Computed values

VNi<sub>3</sub>, (10-10) film, about 8 Å thick; GGA-PBEsol; work function: 4.85 eV